{"formula": "Pd2AgSn", "sg": "P4/mmm, No. 123", "case": "in the unit cell of Pd2CuSn", "xc": "DFT-r2SCAN", "elastic Debye temperature [K]": 307.4}